DFT results

With PET-OMAD-S (machine-learned potential), we obtain for Al3PtSr (Fmm2, no. 42) a Hill shear modulus of 32.50 GPa, a Young's modulus E in the Hill approximation of 84.97 GPa, a ν_VRH of 0.307, an aggregate compressional wave velocity V_P of 4.446 km/s, a S-wave velocity of the polycrystalline material of 2.345 km/s and a θ_D from the mean sound velocity of 285.5 K. Calculations on InCdPSe (R3m, no. 160) with EV93 yield a calculated energy gap of 1.11 eV. Calculations on a neutral Mo antisite on the Mn site in AlMn2Mo (Fm-3m, no. 225) (32-atom cell) with PBEsol yield an electronic DOS in a window of about ±0.4 eV centered on the Fermi energy of 0.851 states/eV per atom, a spin polarization around the Fermi energy of -41.92 %, a cell spin magnetic moment of 8.748 μ_B and a maximum spin magnetic moment on a single atom of 0.822 μ_B. With PET-OMAD-S (machine-learned potential), we obtain for Ca3GeN3 (R-3, no. 148) an E_f of -0.97 eV/atom. With r²SCAN, we obtain for a substitutional W impurity at the Zr site in Ga4ZrSc (F-43m, no. 216) (1 in 4) a ΔE_sub of 2.74 eV. With r²SCAN, we obtain for Pt5Ni3Si8Ge8 (I4/mmm, no. 139) a cell volume per atom of 16.0 Å³ per atom. With TM, we obtain for a neutral Al vacancy in InGa2AlO6 (R-3) (40-atom cell, from the pure elements) (remark: doubtful: it includes the strain energy of another functional's geometry) a formation enthalpy of 12.45 eV. Calculations on a neutral Al antisite on the Na site in Na2H4AlO4Cl (P4/nmm, no. 129) (48-atom cell, from the pure elements) with r²SCAN (remark: doubtful: the cell's symmetry or starting geometry may have kept it from a lower structure) yield a formation enthalpy of 5.26 eV. With HSE06, we obtain for Zn7Mg2Sr3 (C2/m, no. 12) (remark: doubtful: it includes the strain energy of another functional's geometry) an E_f of -0.15 eV/atom. With M11-L, we obtain for Mn substituting for Cr in Nb3Cr (Fm-3m) (1 in 8) an electronic DOS in a window of about ±0.4 eV centered on the Fermi energy of 1.248 states/eV per atom. Calculations on a substitutional Mn impurity at the Ru site in Al4Cu2Ir2Ru (C2, no. 5) (1 in 4) with BEEF-vdW (remark: doubtful: it includes the strain energy of another functional's geometry) yield a ΔE_sub of -0.77 eV. Calculations on ordered Zn0.4Cd0.2Hg0.4Se0.4Te0.6 (Cm, no. 8) with PET-OMAD-S (machine-learned potential) yield a Hill shear modulus of 16.71 GPa, a Young's modulus E in the Hill approximation of 44.83 GPa, a frequency of the highest optical mode at Γ in the computed cell of 201.2 cm^-1, a Cd3Hg2Se2Te3–Zn3Hg2Se2Te3 mixing energy (Cm endmembers as reference) of 1.467 meV atom⁻¹, a ν_VRH of 0.342 and an aggregate compressional wave velocity V_P of 3.218 km/s. With HISS, we obtain for the (110) surface of ScHfRhCo (F-43m) (4.5 Å film) a net magnetic moment μ of 0.16 μB per atom. Calculations on a substitutional S impurity at the O site (10-fold site) in USrO4 (R-3m, no. 166) (2.08% S) with r²SCAN yield a lattice parameter a of 3.976 angstrom, a c of 18.45 angstrom, an average distance from the dopant site to its 10 nearest neighbors of 2.730 angstrom and a relative change in mean atomic volume of 2.231 %. With MACE-MPA-0 (machine-learned potential), we obtain for CaY5Ru4 (P4/mmm) a Hill shear modulus of 35.89 GPa, a Young's modulus E in the Hill approximation of 91.39 GPa, a c11 of 165.4 GPa, a c12 of 27.01 GPa, a c13 of 32.14 GPa and a c33 of 102.8 GPa. With r²SCAN, we obtain for a neutral B vacancy (next to 2 B, 1 Co and 7 Fe) in Fe5Co3B4 (Cm) (36-atom cell, from the pure elements) a formation enthalpy of 1.38 eV. Calculations on a substitutional As impurity at the Se site in a sheet of Th2S2SeH2 (1 in 4) with HSE12 yield a calculated largest gap near E_F of 2.580 eV, a calculated energy gap between occupied and unoccupied states of 0.905 eV, a cell spin magnetic moment of 1 μ_B and a maximum spin magnetic moment on a single atom of 0.427 μ_B. With r²SCAN, we obtain for a substitutional F impurity at the O site (site 2 of 2) in a sheet of CoSb2O3Br2 (1 in 12) (remark: not the ground state) a calculated largest gap near E_F of 1.333 eV and a calculated energy gap between occupied and unoccupied states of 0.000 eV. With LDA, we obtain for the (010) surface of La5FeAg2 (Pbam) (12.2 Å film) (remark: doubtful: it includes the strain energy of another functional's geometry) a specific surface energy of 0.85 J m⁻². Calculations on Ru2BaAsP (I4mm, no. 107) with HSE12s yield an electronic DOS in a window of about ±0.4 eV centered on the Fermi energy of 0.277 states/eV per atom. Calculations on double perovskite CuIrSr2O6 with PBEsol (remark: not the ground state) yield an electronic DOS in a window of about ±0.4 eV centered on the Fermi energy of 0.503 states/eV per atom, a spin polarization around the Fermi energy of 14.29 % and a maximum spin magnetic moment on a single atom of 1.034 μ_B. With r²SCAN, we obtain for the (010) face of Ga2PdY (Cmcm, no. 63) (5.0 Å film) a work function of 3.40 eV. Calculations on a neutral Au-on-Ag antisite (next to 3 Ag, 6 Au and 3 In) in Au5Ag4In3 (Cm) (36-atom cell, from the pure elements) with BLYP (remark: doubtful: it includes the strain energy of another functional's geometry) yield a formation enthalpy of 0.01 eV. With HSE06, we obtain for CdAgRbSe2 (I-4m2, no. 119) a cell volume per atom of 28.2 Å³ per atom. Calculations on a substitutional Ga impurity at the Al site in AlCu6Ti (Pmm2, no. 25) (1 in 4) with PBEsol yield an electronic DOS in a window of about ±0.4 eV centered on the Fermi energy of 0.472 states/eV per atom. With HSE12s+SOC, we obtain for an isolated sheet of HgCa2Br6 (C2/m, no. 12) (1 layer) a calculated min. direct gap of 3.563 eV and a hole effective mass (harmonic mean over directions) of 1.086 m_e. Calculations on CoNbTa (Fmmm, no. 69) with r²SCAN+rVV10 (remark: doubtful: it includes the strain energy of another functional's geometry) yield an E_f of -0.15 eV/atom. With PET-OMat-S (machine-learned potential), we obtain for a substitutional Zr impurity at the Mo site in β-MoB2 (R-3m, no. 166) (1 in 8) a ΔE_sub of -0.37 eV. Calculations on the (010) face of Zn2NiSc3 (Cmmm, no. 65) (6.9 Å film) with r²SCAN yield a specific surface energy of 1.53 J m⁻². With LDA, we obtain for InVO3 (R3c, no. 161) (remark: doubtful: it includes the strain energy of another functional's geometry) an E_f of -2.11 eV/atom. With AM05, we obtain for a substitutional As impurity at the Cu site in 3R-CuLaO2 (1 in 8) a calculated largest gap near E_F of 1.143 eV and a calculated energy gap between occupied and unoccupied states of 0.324 eV. With HSE06, we obtain for a substitutional Sn impurity at the Ga site (next to 6 Mg and 3 Sc) in GaScMg (P31m, no. 157) (1 in 9) a ΔE_sub of 0.35 eV.